When the aqueous cleavage of the Sn-O bond of Sn(CH3)(OH)2-OSn(OH)2CH3 (a cluster model of a tin-oxo resist) by two HF (pathway with the new ligand coordinating to the metal first, 3 additional explicit waters, preformed etchant complex at 1 mol/L) is calculated with ωB97M-V/SMD//B3LYP-D4 (remark: this method missed its lab check; includes the metal's uptake of water; the metal may hold too few waters; forms with a further bridge, which can be much lower, were left out), the ΔGPC relative to isolated reactants (T = 25 °C) is -62.9 kJ mol⁻¹.
We ran PBE0-D3(BJ)/SMD//B3LYP-D4 on the Ge–Si oxidation reaction between HO2⁻ and the GeH2(SiH3)–SiH3 molecular cluster model of SiGe in aqueous solution (with 4 extra water molecules treated explicitly, 1 mol L⁻¹ etchant, oxidation via a multistep mechanism) (remark: this method missed its lab check) and found that its ΔGPC relative to isolated reactants (T = 25 °C) is -397.8 kJ mol⁻¹.